| compound | space group | case | theory | remark | result | experiment |
|---|---|---|---|---|---|---|
| Li2PdSb | F-43m | neutral Pd-on-Li antisite (next to 4 Li and 4 Pd), 32-atom cell, from the pure elements | PET-OMAD-S (machine-learned potential) | - | formation energy 0.70 eV | - |
| hexagonal CoNb3S6 | P6322 | Sb-on-Nb substitution (site 1 of 2), sublattice concentration 1/12 | HSEsol | doubtful: a missing or small moment may come from starting with too little spin, or none | density of states within about 0.4 eV of the Fermi level 0.241 states/eV per atom | - |
| rhombohedral KIBr2 | R-3m | Te-on-Br substitution, sublattice concentration 1/14 | PBEsol+D3(BJ) | doubtful | theoretical widest gap near the Fermi level 0.689 eV | - |
| cubic trihafnium tetranitride | - | As-on-N substitution, sublattice concentration 1/16 | HSE | doubtful: this method may have relaxed the cell to another structure than the given one | theoretical widest gap near the Fermi level 1.784 eV; theoretical gap between filled and empty levels 1.784 eV | undoped Hf3N4 (cubic Th3P4 type, I-43d): band gap = 1.8 eV (nearly direct; spectroscopy combined with theory, soft X-ray spectroscopy) |
| MgCu2Se2 | R-3m | (11-20) surface, 15.7 Å film | r²SCAN | - | surface energy 0.50 J/m² | - |
| trigonal Ba2Ag | P-3m1 | (10-10) facet, 8.2-Å-thick slab | r2SCAN+SOC | - | density of states within about 0.2 eV of the Fermi level 1.096 states/eV per atom | - |
| hexagonal K2HfH6 | P-62m | - | HSE | - | theoretical band gap 4.87 eV | - |
| tetragonal VPd2Cu | P4/mmm | - | GGA-PBEsol | - | bulk modulus 200 GPa | - |